Simulation summary

GaBr2(C2H4) + Br⁺ + 2e⁻ channel in the electron ionization of gas-phase GaBr3(C2H4)
functional: PBE0-D3(BJ)//ωB97X-D3(BJ)
remark: not checked against measurements
0 K thermochemical threshold energy: 15.14 eV

gas-phase dissociative ionization e⁻ + GaMe(Me-amd) → GaMe + Me-amd⁺ (rearranged) + 2 e⁻, Me-amd: N,N'-dimethylacetamidinato
functional: PBE0-D3(BJ)//ωB97X-D3(BJ)
remark: not checked against measurements
0 K thermochemical threshold energy: 10.47 eV

the gas-phase dissociative electron attachment e⁻ + SiF2(OiPr) → SiF2 + OiPr⁻
functional: CCSD(T)//ωB97X-D3(BJ)
remark: not checked against measurements
0 K thermochemical threshold energy: 1.14 eV

gas-phase ion-pair dissociation e⁻ + WOCl3 → WOCl2⁺ + Cl⁻ + e⁻
functional: ωB97M-V//ωB97X-D3(BJ)
remark: not checked against measurements
0 K thermochemical threshold energy: 8.95 eV

dissociative electron ionisation of an isolated Sb(OH)2 molecule into Sb(OH)⁺, neutral OH and 2 outgoing electrons
functional: ωB97M-V//ωB97X-D3(BJ)
remark: not checked against measurements
0 K thermochemical threshold energy: 11.33 eV

the gas-phase dissociative ionization e⁻ + AlHMe → AlH⁺ + CH3 + 2 e⁻
functional: r²SCAN-D4//ωB97X-D3(BJ)
remark: not checked against measurements
0 K thermochemical threshold energy: 10.11 eV

gas-phase dissociative ionization e⁻ + AlCl(NEt2) → AlCl⁺ + NEt2 + 2 e⁻
functional: PBE0-D3(BJ)//ωB97X-D3(BJ)
remark: not checked against measurements
0 K thermochemical threshold energy: 11.02 eV

the gas-phase dissociative ionization e⁻ + TiF4(PMe3) → TiF3(PMe3)⁺ + F + 2 e⁻
functional: r²SCAN-D4//ωB97X-D3(BJ)
remark: not checked against measurements
0 K thermochemical threshold energy: 11.86 eV

gas-phase dissociative electron attachment e⁻ + Ga(tBu)3 → Ga(tBu)2⁻ + tBu
functional: B2GP-PLYP-D3(BJ)//ωB97X-D3(BJ)
remark: not checked against measurements
0 K thermochemical threshold energy: 1.44 eV

gas-phase dissociative electron attachment e⁻ + Ti(MeCp)Br3 → Ti(MeCp)Br2⁻ + Br
functional: ωB97M-V//ωB97X-D3(BJ)
remark: not checked against measurements; far from the other functionals
0 K thermochemical threshold energy: 0.96 eV

AlF⁺ + OH⁻ channel in the electron-impact ion-pair dissociation of gas-phase AlF(OH)
functional: ωB97M-V//ωB97X-D3(BJ)
remark: not checked against measurements
0 K thermochemical threshold energy: 11.14 eV

gas-phase ion-pair dissociation e⁻ + CH2ClBr → CH2Cl⁺ + Br⁻ + e⁻
functional: r²SCAN-D4//ωB97X-D3(BJ)
remark: not checked against measurements
0 K thermochemical threshold energy: 8.19 eV